Calculated properties

non-crystalline In–Ga–Zn oxide with [In]:[Ga]:[Zn] = 2:1:2, Zn atom (bonded to 4 O at 1.98 to 2.03 Å), undefected host, quenched structure no. 2
functional: DFT (r2SCAN)
remark: such values missed their lab check; a learned potential made the glass
⁶⁷Zn C_Q: 35.1 MHz
EFG asymmetry parameter η: 0.08

non-crystalline In–Ga–Zn oxide with [In]:[Ga]:[Zn] = 5:1:6, Zn atom (bonded to 5 O; 2.81 Å from the defect) at an O vacancy holding one H (charge -1; as H on metal; the missing O was bonded to 1 In and 3 Zn; nearest metals Zn at 1.6 Å, Zn at 1.8 Å, In at 2.0 Å, Zn at 2.2 Å and Zn at 3.1 Å)
functional: LAK on r2SCAN geometries
remark: such values missed their lab check; a learned potential made the glass; it may ionize in a larger cell; metals trap two of the electrons, and in HSE06 such forms are almost never as stable as charge +1
⁶⁷Zn C_Q: 29.0 MHz

amorphous indium zinc oxide with an atomic In:Zn ratio of 1:3, Zn atom (bonded to 3 O; to 4 O without the defect; 2.89 Å from the defect) at an O vacancy holding one H (charge -1; as H on metal; the missing O was bonded to 1 In and 3 Zn; nearest metals Zn at 1.5 Å, Zn at 1.7 Å, Zn at 1.8 Å, Zn at 2.6 Å and Zn at 2.9 Å)
functional: DFT (r2SCAN)
remark: such values missed their lab check; a learned potential made the glass; metals trap two of the electrons, and in HSE06 such forms are almost never as stable as charge +1
⁶⁷Zn C_Q: 45.8 MHz
EFG asymmetry parameter η: 0.60

amorphous InGaZnO4 cooled from the melt at 270 K/ps, Zn atom (bonded to 4 O; 3.01 Å from the defect) at an O vacancy holding one H (charge +1; as H on metal; the missing O was bonded to 1 In and 2 Zn; nearest metals Zn at 1.8 Å, In at 2.2 Å, Zn at 2.3 Å, In at 2.8 Å and Ga at 3.1 Å)
functional: LAK on r2SCAN geometries
remark: such values missed their lab check; a learned potential made the glass; includes a lasting rearrangement of the glass
⁶⁷Zn C_Q: 23.3 MHz